{"formula": "Mg2ZnTe3", "sg": "No. 119", "xc": "PET-OMAD-S (machine-learned potential)", "bulk modulus [GPa]": 39}